- GeMn2Rh3 in Cmmm: r2SCAN NN Rh–Ge separation 2.53 Å, NN Mn–Rh separation 2.61 Å